Calculated properties

1. thermal ALD of Mo on Mo(110) from Mo(C6H6)2, then HI, then H2, doses: 10 Pa for 2 s then 100 Pa for 10 s then 100 Pa for 10 s, with 5 s purges: a mean-field microkinetic model on optB88-vdW//rev-vdW-DF2 (worse than guessing on published processes) (remark: this model missed its lab check; the model has no sink for the precursor's carbon, so any that stays limits growth; no growth of Mo, with solid C favoured; that may be false, as this functional puts deposition too far uphill; the precursor alone deposits more if its residues can form a compound; a gap in growth may be false, as a full layer can jam in the model) net Mo gain per ALD cycle at a substrate temperature of 400 °C 0.00 atoms/nm²